Q: What does PBEsol (partly with r²SCAN force constants) + T-matrix and Boltzmann transport give for an interstitial copper atom (Cu_i) in AlAs (defects of charge +1 at 1 × 10²⁰ cm⁻³, no scattering by free electrons or holes) (remark: the same calculation in r2SCAN missed its lab check on dopants that give free carriers; the defect's scattering is probably a little low)?
A: The phonon thermal conductivity degradation (T = 300 K) is 61 % and the excess thermal resistivity at room temperature is 22 m K/kW.